reaction Ru(EtCp)(dmpd)* → Ru(CH3C(CH)CHC(CH2)CH3)(EtCp)* + H* on Ru(0001) precovered with 0.6 dmpd per nm², 1.59 nm² cell, dmpd: 2,4-dimethylpentadienyl / r2SCAN+rVV10//rev-vdW-DF2 (remark: the same calculation in rev-vdW-DF2 missed its lab check on clean surfaces' barriers; any barrier to entering the layer is left out) / apparent activation energy relative to the gas-phase reactant: -1.25 eV
cleavage of adsorbed SiF2N(CH3)2 into adsorbed SiFN(CH3)2 and one F adatom on the Si-terminated (021) face of TiSi2 in the C49 structure (lattice constants ordered a < c < b) / rev-vdW-DF2 (remark: this method missed its lab check) / transition-state energy relative to the adsorbed reactant: 0.53 eV
clean tungsten (110) surface, ordered monolayer of the phosphonic acid C6H7O3P (R-PO(OH)2 → RPO3H* + ½ H2, R = phenyl) / BEEF-vdW on rev-vdW-DF2 geometries (remark: not checked against measurements; a small difference, which magnifies errors) / reaction energy ΔE_r per molecule inserted into the monolayer (from 3.54 to 4.04 molecules/nm², negative if downhill): -2.2 eV / reaction energy ΔE_r per molecule inserted into the monolayer (from 4.04 to 4.72 molecules/nm², negative if downhill): -2.7 eV
fluorinated bixbyite In2O3(111), with 3.4 bridging F per nm², etch step *InF2 + *O + HF(g) + HF(g) → *InF2-F + *O-H + HF(g) (HF splitting its H-F bond over InF2 and O, with a second HF as the proton's relay), 1.78 nm² cell / r2SCAN+rVV10 (remark: not checked against measurements; no saddle was found; the barrier from the intact adsorbed state is unknown) / energy barrier measured from the path's initial state: 0.00 eV / overall E_a (max. rise from any state to a later one, incl. desorption): 0.72 eV
decomposition of adsorbed IrCl to Ir and Cl adatoms on Ir(111) precovered with 16.5 × 10¹⁴ Si atoms/cm², 1.03 nm² cell / rev-vdW-DF2 (remark: this method missed its lab check on clean surfaces' barriers; the surface itself rearranges; the layer has a lower arrangement that the search missed; the saddle has no imaginary mode on a rigid slab; counts from the reactant's rearranged layer; the top may be too high, as its layer is in a higher form than the reactant's; the layer is metastable) / reverse reaction barrier with respect to separately adsorbed products: 0.99 eV
the gas-phase dissociative ionization e⁻ + SiH3(Me-amd) → SiH2(Me-amd)⁺ + H + 2 e⁻, Me-amd: N,N'-dimethylacetamidinato / PBE0-D3(BJ)//ωB97X-D3(BJ) (remark: not checked against measurements) / thermodynamic energy threshold E_thr at 0 K: 8.09 eV
InGaZnO4 in the amorphous state, O atom (neighbours Ga at 1.95 Å (which has 4 O), Zn at 2.11 Å (4 O), Zn at 2.17 Å (5 O), In at 2.20 Å (5 O); 2.24 Å from the defect) at an O vacancy (charge +2; the missing O was bonded to 1 In, 1 Ga and 2 Zn; nearest metals Zn at 1.9 Å, Ga at 2.4 Å, Zn at 2.5 Å, In at 2.6 Å and Ga at 3.4 Å), 1 eV broadening, energy scale calibrated to ZnO's measured peak / r2SCAN with half a core hole (remark: such values missed their lab check; a learned potential made the glass; includes a lasting rearrangement of the glass) / O K-edge absorption onset at a cross section of 0.25 Mb: 532.16 eV / O K-edge XAS centroid (528–548 eV): 538.30 eV / O K-edge XAS peak position (1st of 2 peaks): 535.2 eV / energy of the 2nd of 2 peaks in the O K-edge XANES: 544.7 eV
V_N near the Si3N4/GaN interface on the polar faces of GaN, 2.2 Å into the amorphous Si3N4 from interface 2, the N face, (000-1), of GaN against Si3N4, total charge +2, reaction: H in the N vacancy → the vacancy + H on a nearby anion / r2SCAN (remark: one path at one site in one model; only H's modes are counted; not checked against measurements) / zero-point energy contribution to the forward reaction barrier for hydrogen (¹H): -0.074 eV / ZPE correction to the forward barrier (D): -0.052 eV / ZPVE correction to the reverse reaction barrier with H: -0.152 eV / ZPE(transition state) − ZPE(final state) for deuterium: -0.108 eV / zero-point energy correction to the reaction energy, with hydrogen: 0.079 eV / change in reaction energy due to zero-point energy, deuterated: 0.056 eV